{"formula": "MgZn2S3", "sg": "Cc", "xc": "r2SCAN", "elastic shear modulus [GPa]": 29, "modulus of elasticity in tension [GPa]": 77}
{"formula": "Ge5As2Te8", "sg": "P-3m1", "case": "neutral germanium-site vacancy", "xc": "r2SCAN+rVV10", "net moment change per monovacancy (ΔM_vac) [Bohr magnetons]": 0.00}
{"formula": "PdV47N24(111) surface", "sg": "Cm", "xc": "r2SCAN", "surface energy σ [J m-2]": 2.81}
{"formula": "Ag2GaAlO4", "sg": "P-3m1", "xc": "HSE06", "formation enthalpy [eV/atom]": -1.65}
{"formula": "Cu2ZnSiTeS3", "sg": "Cm", "xc": "r2SCAN+rVV10", "volume per atom [Å³ per atom]": 19.6}
{"formula": "LiMg3Pt4", "sg": "P4/mmm", "xc": "r2SCAN", "B_0 [GPa]": 131}
{"formula": "Hf2Pt3", "sg": "I4/mmm", "xc": "r2SCAN", "calculated electronic band gap [eV]": 0.00}
{"formula": "Ti15VS32", "sg": "R-3m", "xc": "r2SCANh", "remark": "the magnetic order is undecided", "maximum magnetic moment on an individual atom [Bohr magnetons]": 0.96, "μ_0M [T]": 0.01}
{"formula": "ZrZn", "sg": "Pm-3m", "case": "(221) surface", "xc": "r2SCAN", "electron work function [eV]": 3.67}
{"formula": "zinc-blende AlP", "case": "manganese on the aluminum site", "xc": "r2SCAN, against HSE06's band edges", "E_C − E_D [eV]": 1.83, "acceptor ionisation energy (E_A − E_V) [eV]": 0.98, "energy separation between the deepest defect level and the nearest band edge [eV]": 0.98, "peak emission energy E_em of the defect [eV]": 1.10, "classical energy barrier to non-radiative capture at the defect [eV]": 1.42}
{"formula": "Zn3Te2Se", "sg": "Cc", "xc": "r2SCAN", "total magnetic moment per atom [μB per atom]": 0.00}
{"formula": "Ag2Al2Se3S", "sg": "C2", "case": "phosphorus on the sulfur site", "xc": "the study of a defect (r2SCAN, against HSE06's band edges)", "mid-gap defect formation energy in the most favourable chemical-potential limit [eV]": 0.92, "mid-gap defect formation energy minimised over sites and allowed chemical potentials [eV]": 0.92}
{"formula": "In2SbP(112) surface", "sg": "P-4m2", "xc": "r2SCAN+rVV10", "semilocal ionization energy [eV]": 4.78, "χ (semilocal DFT) [eV]": 4.55}
{"formula": "ZrNbSn(001) surface", "sg": "I4/mmm", "xc": "RPBE", "E_ad of C using RPBE [eV]": 3.07}
{"formula": "BaCuScS3", "sg": "Cmcm", "xc": "r2SCAN+rVV10", "mass density [g/cm3]": 4.49, "E_hull (compound itself excluded from the hull) [meV/atom]": -72, "cohesion energy [eV/atom]": 5.21}
{"formula": "CoNiAs2", "sg": "P-3m1", "xc": "r2SCAN", "mass density [g/cm3]": 8.05, "DOS(E_F) [per eV per atom]": 0.573}